At the r2SCAN+U level, the (10-17) surface of alpha-NaFeO2 (R-3m) (ending in half a plane of Na over O) shows a calculated surface band gap of 1.30 eV.
At the DFT-r2SCAN level, the (001) surface of alpha-RuP4 (P21/c) (ending in half a plane of P over P) shows a calculated surface band gap of 0.83 eV.
According to DFT-r2SCAN, orthorhombic B1 S3 Sm1(100) (Pna2_1) (top layer a half layer of S, then Sm, B, S, S, S, S, B, Sm and 2 S) (remark: 4f levels left out) has a calculated surface band gap of 2.34 eV.
At the DFT-r2SCAN level, the (10-1) surface of Ca4SiN4 (P21/c) (ending in Si over N) shows a calculated surface band gap of 1.71 eV.
At the r2SCAN+U level, monoclinic O7 P2 V1(10-1) (P2_1) (top layer O (out of 3 O), then O, P2O, 2 O (out of 3 O) and O) shows a calculated surface band gap of 0.73 eV.
At the DFT-r2SCAN level, tetragonal ordered BeSe0.5S0.5(110) (I-42d) (top layer Be2SeS, then Be2SeS) shows a calculated surface band gap of 3.03 eV.
At the DFT-r2SCAN level, monoclinic ordered AgTe0.5S1.5(010) (Cc) (top layer S, then Ag) shows a calculated surface band gap of 1.58 eV.
At the DFT-r2SCAN level, monoclinic Ca1 O6 V2(010) (C2/m) (top layer Ca1 O6 V2, then Ca1 O6 V2) shows a calculated surface band gap of 2.92 eV.
At the DFT-r2SCAN level, orthorhombic Ag2 As1 F5 O1(110) (Imm2) (top layer F, then Ag) shows a calculated surface band gap of 1.92 eV.
According to DFT-r2SCAN, the (10-2) surface of Sn(SeO3)2 (P21/c) (ending in O over O and O) has a calculated surface band gap of 2.64 eV.
According to r2SCAN+U, monoclinic O6 Sr1 W2(111) (C2/m) (top layer 2 O, then W) has a calculated surface band gap of 1.68 eV.
At the DFT-r2SCAN level, the (110) surface of Zn2Ge3O8 (C2/m) (ending in O over O and Zn) shows a calculated surface band gap of 2.72 eV.